Li3H3I2ClBr3 (Cm), -0.5% biaxial strain in the (001) plane by r2SCAN → longest distance from Br to its first shell of neighbours 2.765 Å, strain normal to the (001) plane 0.214 %
Rb2HOBr (P21/m), uniaxially strained by -1% along [001] by r2SCAN → longest distance from Br to its first shell of neighbours 3.933 Å, mean transverse strain 0.314 %
RbK2NaBr4 (P2/m), (001) biaxial strain, ε = +3% by r2SCAN → longest distance from Br to its first shell of neighbours 3.444 Å, strain normal to the (001) plane -3.186 %
TeBr3 (Cm), under 2 GPa by HSE06+D3 → longest distance from Br to its first shell of neighbours 2.824 Å, change in volume -15.82 %
Ba2N2Br (C2/c), uniaxially strained by -0.8% along [100] by r2SCAN → longest distance from Br to its first shell of neighbours 3.442 Å, mean transverse strain 0.277 %
GeClBr (C2/m), under 4 GPa by r²SCAN+rVV10 → longest distance from Br to its first shell of neighbours 3.050 Å, change in volume -15.80 %
SbBr3 (P-1), at 3 GPa by rVV10 → longest distance from Br to its first shell of neighbours 2.836 Å, change in volume -12.27 %
Cs2Pb2I2Cl3Br (Amm2) by HSE06 → longest distance from Br to its first shell of neighbours 3.031 Å
Li5NBr2 (Immm) by HSE06 → longest distance from Br to its first shell of neighbours 2.755 Å
Cs2HfCl4Br2 (C2/m), (100) biaxial strain, ε = +3% by r2SCAN → longest distance from Br to its first shell of neighbours 2.626 Å, strain normal to the (100) plane -1.512 %
Cs2PbBrI3 (Immm), +0.8% biaxial strain in the (001) plane by r2SCAN → longest distance from Br to its first shell of neighbours 2.991 Å, strain normal to the (001) plane -0.350 %
SBr (Aea2), under 2 GPa by HSE06+D3 → longest distance from Br to its first shell of neighbours 2.231 Å, change in volume -20.16 %
Cd3PBrI2 (Pm), uniaxially strained by -0.75% along [010] by r2SCAN → longest distance from Br to its first shell of neighbours 2.858 Å, mean transverse strain 0.263 %
BaHBrCl (Pm), at 2 GPa by HSE06 → longest distance from Br to its first shell of neighbours 3.775 Å, change in volume -6.129 %
Na2GeBr2Cl2 (Cmmm) by r2SCAN → longest distance from Br to its first shell of neighbours 2.973 Å
IBr3 (P-1), at 3 GPa by HSE06+D3 → longest distance from Br to its first shell of neighbours 3.254 Å, change in volume -21.79 %
Sr2OIBr (Ima2), (100) biaxial strain, ε = -1.5% by r2SCAN → longest distance from Br to its first shell of neighbours 3.150 Å
Ag2SnPbBr6 (Cm), -1% biaxial strain in the (001) plane by r2SCAN → longest distance from Br to its first shell of neighbours 3.326 Å, strain normal to the (001) plane 1.105 %
Ca2PbBr6 (C2/m), (001) biaxial strain, ε = +2.4% by r²SCAN+D3(BJ) → longest distance from Br to its first shell of neighbours 3.046 Å, strain normal to the (001) plane -1.818 %
CsKBe2Br6 (Cm), (100) biaxial strain, ε = -1.5% by r2SCAN → longest distance from Br to its first shell of neighbours 2.277 Å, strain normal to the (100) plane 1.020 %
RbLiBr2 (Immm), uniaxially strained by +1.5% along [100] by r2SCAN → longest distance from Br to its first shell of neighbours 2.589 Å, mean transverse strain -0.397 %
NbTe2Br2 (P-1), (001) biaxial strain, ε = +3% by r²SCAN+D3(BJ) → longest distance from Br to its first shell of neighbours 2.873 Å, strain normal to the (001) plane -2.010 %